DFT results

cubic LaAlO3, +1.6% uniaxial deformation along [111], cell otherwise fixed by PET-OMat-S (machine-learned potential) => energy difference ΔE with respect to the unstrained lattice 3.348 meV atom⁻¹, uniaxial stress (+ tensile, − compressive) 5.954 GPa
PbSnSeTe [P4/mmm], +2% uniaxial strain along [110], other dimensions held by PET-OMat-S (machine-learned potential) => energy difference ΔE with respect to the unstrained lattice 3.744 meV atom⁻¹, uniaxial stress (+ tensile, − compressive) 1.809 GPa
LaPt5 [P6/mmm], -1.6% uniaxial strain along [1-100] by PET-OMAD-S (machine-learned potential) => energy difference ΔE with respect to the unstrained lattice 2.523 meV atom⁻¹, uniaxial stress (+ tensile, − compressive) -2.860 GPa
Ga5As3Sb2 [Cm, No. 8], -2.25% biaxial strain parallel to (001) by PBE => energy difference ΔE with respect to the unstrained lattice 9.446 meV atom⁻¹, avg. in-plane stress (+ = tension) -2.561 GPa
LuY2Ni3Sb3 [P3m1, No. 156], -2% strain applied along the [11-20] axis by PET-MAD-S 1.6+D3(BJ) (machine-learned potential) => energy difference ΔE with respect to the unstrained lattice 4.062 meV atom⁻¹, uniaxial stress (+ tensile, − compressive) -3.153 GPa
InGa2AlO6 [R3], +0.75% biaxial strain in the (0001) plane by PBE => energy difference ΔE with respect to the unstrained lattice 1.387 meV atom⁻¹, avg. in-plane stress (+ = tension) 3.102 GPa
Na3LiZn2S4 [Imm2, No. 44], +0.8% strain applied along the [100] axis by PBEsol => energy difference ΔE with respect to the unstrained lattice 0.283 meV atom⁻¹, uniaxial stress (+ tensile, − compressive) 0.632 GPa
SiGe [I-4m2, No. 119], +2% strain applied along the [110] axis by MACE-MPA-0 (machine-learned potential) => energy difference ΔE with respect to the unstrained lattice 2.310 meV atom⁻¹, uniaxial stress (+ tensile, − compressive) 1.732 GPa
Si3C2Ge [I-4m2, No. 119], -1.5% biaxial strain parallel to (001) by PET-OMAD-S (machine-learned potential) => energy difference ΔE with respect to the unstrained lattice 4.028 meV atom⁻¹, avg. in-plane stress (+ = tension) -3.342 GPa
B20 MnSi, (001) plane strained biaxially by +1%, remaining dimensions unchanged by MACE-MPA-0 (machine-learned potential) => energy difference ΔE with respect to the unstrained lattice 3.060 meV atom⁻¹, avg. in-plane stress (+ = tension) 4.070 GPa
dolomite-type SrB2SnO6 [R-3, No. 148], +3% biaxial strain parallel to (0001) by PBE => energy difference ΔE with respect to the unstrained lattice 14.86 meV atom⁻¹, avg. in-plane stress (+ = tension) 6.593 GPa
Mn2Fe3Co3 [Pmm2], +3.6% uniaxial strain along [100], other dimensions held by MEAM (force field) => energy difference ΔE with respect to the unstrained lattice 9.959 meV atom⁻¹, uniaxial stress (+ tensile, − compressive) 7.178 GPa
Hf2ZrBC2 [P3m1, No. 156], -1% strain applied along the [0001] axis by PET-OMAD-S (machine-learned potential) => energy difference ΔE with respect to the unstrained lattice 1.029 meV atom⁻¹, uniaxial stress (+ tensile, − compressive) -2.645 GPa
MgZn3O4 [P3m1], -0.8% uniaxial strain along [1-100] by PET-OMAD-S+D3(BJ) (machine-learned potential) => energy difference ΔE with respect to the unstrained lattice 0.270 meV atom⁻¹, uniaxial stress (+ tensile, − compressive) -0.906 GPa
NaSi2N3 [Cmc2_1, No. 36], -0.8% strain applied along the [010] axis by PBEsol => energy difference ΔE with respect to the unstrained lattice 0.635 meV atom⁻¹, uniaxial stress (+ tensile, − compressive) -2.281 GPa
Li6AsO5Cl [F-43m, No. 216], +0.75% biaxial strain parallel to (001) by PBEsol => energy difference ΔE with respect to the unstrained lattice 0.233 meV atom⁻¹, avg. in-plane stress (+ = tension) 0.726 GPa
HfSi3O8 [C2, No. 5], +1.6% strain applied along the [001] axis by PBE => energy difference ΔE with respect to the unstrained lattice 0.318 meV atom⁻¹, uniaxial stress (+ tensile, − compressive) 0.584 GPa
defect chalcopyrite CdGa2S4 [I-4, No. 82], +1.5% strain applied along the [100] axis by PBEsol => energy difference ΔE with respect to the unstrained lattice 0.525 meV atom⁻¹, uniaxial stress (+ tensile, − compressive) 0.578 GPa
Fe5Co2Pd2Ni [Amm2, No. 38], +2% uniaxial deformation along [100], cell otherwise fixed by MACE-MPA-0 (machine-learned potential) => energy difference ΔE with respect to the unstrained lattice 3.224 meV atom⁻¹, uniaxial stress (+ tensile, − compressive) 3.977 GPa
SrCaO2 [P-6m2, No. 187], +1% strain applied along the [1-100] axis by rigid-ion Morse (force field) => energy difference ΔE with respect to the unstrained lattice 0.507 meV atom⁻¹, uniaxial stress (+ tensile, − compressive) 1.080 GPa
TiAl2 [Cmmm, No. 65], +2.4% strain applied along the [100] axis by MEAM (force field) => energy difference ΔE with respect to the unstrained lattice 3.431 meV atom⁻¹, uniaxial stress (+ tensile, − compressive) 2.804 GPa
MgZnO2 [I4_1/amd, No. 141], -0.5% strain applied along the [100] axis by PBEsol => energy difference ΔE with respect to the unstrained lattice 0.171 meV atom⁻¹, uniaxial stress (+ tensile, − compressive) -1.016 GPa
TiMo7 [P2/m, No. 10], under +3.6% shear between [100] and [010] by EAM (force field) => energy difference ΔE with respect to the unstrained lattice 7.050 meV atom⁻¹, stress in shear 3.942 GPa
hexagonal BN, +0.5% strain applied along the [1-100] axis by rev-vdW-DF2 => energy difference ΔE with respect to the unstrained lattice 0.550 meV atom⁻¹, uniaxial stress (+ tensile, − compressive) 4.160 GPa